Calculated properties

With HSE06 at r²SCAN's lattice, we obtain for interstitial H in wurtzite BeO (space group P63mc) (charge -1, C3v symmetry) a mean distance from H to 3 Be neighbours (for the defect's H) of 1.431 Å.